Within DFT (r2SCAN), Pt at the Rh/α-Al2O3 coincidence phase boundary, (111) plane of Rh against the Al-terminated (0001) plane of α-Al2O3 (ground-state solute site, one solute per 0.75 nm² of interface, lattice-matched at 3:1 surface cells with a 30° twist, Al2O3 strained by -2.2% and -2.2%) (remark: an idealized interface, with no sites tried inside the Al2O3; the host has moments that may be an artifact) is found to have a closest Pt-O separation at the solute atom of 2.48 Å, a closest Pt-Al separation at the solute atom of 2.53 Å, a closest Pt-Rh separation at the solute atom of 2.63 Å, a Hirshfeld magnetic moment on the Pt solute atom of 0.01 Bohr magnetons and an atomic volume of the Pt solute (Voronoi) of 14.0 Å^3.